Simulation summary

## Fe3C2 (Cmcm)
SevenNet-l3i5 (machine-learned potential) results
ΔH_f: 0.05 eV per atom

## ZnPbMg2S4 (Pm)
HSE06 results
ΔH_f: -1.01 eV per atom